Simulation summary

elpasolite Rb$_2$KYF$_6$ [No. 225]
functional: DFT-PBE
net moment: 0.00 μB per atom

trigonal sodium bismuth fluoride [P3, No. 143]
functional: DFT (r2SCAN)
net moment: 0.00 μB per atom

cubic InAs [No. 216]
functional: r2SCAN+rVV10
shear modulus: 29 GPa
Young's modulus: 74 GPa
experimental value: shear modulus 28 GPa, Young's modulus 76 GPa (polycrystal)

Ga2I3 [P21/c]
functional: r2SCAN+rVV10
computed band gap: 2.52 eV